At the SevenNet-0 (machine-learned potential) level, Fe1 H1 I1 [P6<sub>3</sub>/mmc, no. 194] (remark: not the ground state; doubtful: it relaxed to a cell whose proportions differ from the given one's by over 8%) shows a lowest zone-centre optic mode frequency (negative when imaginary) of 39.93 1/cm.
According to SevenNet-l3i5 (machine-learned potential), B1 Ga1 N3 Y1 [P3m1, no. 156] has a lowest zone-centre optic mode frequency (negative when imaginary) of -284.8 1/cm.
At the PET-MAD-S 1.6 (machine-learned potential) level, InGa3Al2N6 [Cm] shows an average volume per atom of 11.7 Å^3/atom.
At the PET-OMat-S (machine-learned potential) level, Fe5CoSe6 [P-3m1] (+0.75% uniaxial strain along [11-20]) shows an average volume per atom of 16.5 Å^3/atom.
At the PBE+U level, Ca3 O6 Pt1 V1 [R-3c, no. 167] shows a calculated E<sub>CBM</sub> − E<sub>VBM</sub> over the mesh k-points only (may exceed the true E<sub>g</sub>, taken as 0 if below 0.1 eV) of 1.31 eV.
According to r²SCAN+D3(BJ), AlGa3O6 [R3] (+3% biaxial strain in the (0001) plane) has a m<sub>e</sub>* of 0.25 m₀.
According to DFT-PBEsol, Al2 As1 Ga1 P2 [P3m1, no. 156] has a calculated smallest direct gap of 1.536 eV.
At the DFT-PBEsol level, Hf1 Mn1 O6 Sr2 [P4/mmm, no. 123] (+1.2% biaxial strain in the (001) plane) (remark: not the ground state) shows a strain perpendicular to the (001) plane of -0.529 %.